unimolecular rate theory on ωB97M(2)//PBE0-D3(BJ) predicts that gaseous Mo(CH2CHCH2)Cp(CO)2 (10 Pa in 100 Pa of N2) (remark: the same calculation in ωB97M-V missed its lab check on main-group rates; a ground state's spin is unsure) has a log10(k_max / s⁻¹) for total one-step unimolecular decomposition at 100 °C, with k_max an upper bound of -10.2, a log10(k_max / s⁻¹) for total one-step unimolecular decomposition at 200 °C, with k_max an upper bound of -4.1, a log10(k_max / s⁻¹) for total one-step unimolecular decomposition at 300 °C, with k_max an upper bound of -0.2, a log10(k_max / s⁻¹) for total one-step unimolecular decomposition at 400 °C, with k_max an upper bound of 2.6 and a lower-limit temperature for total one-step unimolecular decomposition at 0.01 s⁻¹ of 250 °C.
LAK on r2SCAN geometries predicts that an O atom (bonded to 2 In and 2 Zn at 1.95 to 2.23 Å) in amorphous indium zinc oxide with an atomic In:Zn ratio of 1:1 (defect-free, quenched sample 3) (remark: such values missed their lab check; a learned potential made the glass) has a NQCC C_Q for ¹⁷O of -2.21 MHz.